According to r2SCAN, Y$_{3}$Mg$_{3}$Ag$_{2}$Al [#189] has a width of the photon-energy range with hyperbolic dispersion of 0.00 eV and a mean imaginary part of the interband dielectric function from 800 to 2500 nm of 35.
According to r2SCAN, Sc4Mg3Cu [P4/mmm] has a width of the photon-energy range with hyperbolic dispersion of 0.00 eV and a mean imaginary part of the interband dielectric function from 800 to 2500 nm of 35.
According to r2SCAN, ScMgPd [#189] has a width of the photon-energy range with hyperbolic dispersion of 0.00 eV and a mean imaginary part of the interband dielectric function from 800 to 2500 nm of 43.
According to r2SCAN, Sr2RhPdAl4 [Amm2] has a width of the photon-energy range with hyperbolic dispersion of 0.00 eV and a mean imaginary part of the interband dielectric function from 800 to 2500 nm of 30.
According to r2SCAN, Y3Ag4Ga4 [Immm] has a width of the photon-energy range with hyperbolic dispersion of 0.00 eV and a mean imaginary part of the interband dielectric function from 800 to 2500 nm of 35.
At the r2SCAN level, CuAg9 [Pmmm] shows a width of the photon-energy range with hyperbolic dispersion of 0.00 eV and a mean imaginary part of the interband dielectric function from 800 to 2500 nm of 0.97.
According to r2SCAN, Y$_{5}$Bi [#65] has a width of the photon-energy range with hyperbolic dispersion of 0.00 eV and a mean imaginary part of the interband dielectric function from 800 to 2500 nm of 35.
According to r2SCAN, Zr$_{5}$Nb$_{2}$ [#139] has a width of the photon-energy range with hyperbolic dispersion of 0.00 eV and a mean imaginary part of the interband dielectric function from 800 to 2500 nm of 44.
According to r2SCAN, Zn$_{2}$Ga$_{5}$Al$_{2}$ [#46] has a width of the photon-energy range with hyperbolic dispersion of 0.00 eV and a mean imaginary part of the interband dielectric function from 800 to 2500 nm of 100.
At the r2SCAN level, Sr$_{2}$Ag$_{5}$In$_{4}$ [#69] shows a width of the photon-energy range with hyperbolic dispersion of 0.00 eV and a mean imaginary part of the interband dielectric function from 800 to 2500 nm of 45.
According to r2SCAN, Ca$_{2}$RhIr$_{3}$As$_{4}$ [#115] has a width of the photon-energy range with hyperbolic dispersion of 0.02 eV and a mean imaginary part of the interband dielectric function from 800 to 2500 nm of 35.
According to r2SCAN, LaCuSi$_{3}$ [#65] has a width of the photon-energy range with hyperbolic dispersion of 0.00 eV and a mean imaginary part of the interband dielectric function from 800 to 2500 nm of 38.
At the r2SCAN level, Sr2Mg3Ga [R-3m] shows a width of the photon-energy range with hyperbolic dispersion of 0.00 eV and a mean imaginary part of the interband dielectric function from 800 to 2500 nm of 38.
According to r2SCAN, La$_{3}$Mg$_{4}$Pt$_{4}$ [#71] has a width of the photon-energy range with hyperbolic dispersion of 0.00 eV and a mean imaginary part of the interband dielectric function from 800 to 2500 nm of 44.
According to r2SCAN, Ca$_{2}$Pt$_{4}$Zn$_{3}$Ge [#115] has a width of the photon-energy range with hyperbolic dispersion of 0.00 eV and a mean imaginary part of the interband dielectric function from 800 to 2500 nm of 41.
At the r2SCAN level, SrPt$_{2}$Ge$_{2}$ [#139] shows a width of the photon-energy range with hyperbolic dispersion of 0.00 eV and a mean imaginary part of the interband dielectric function from 800 to 2500 nm of 30.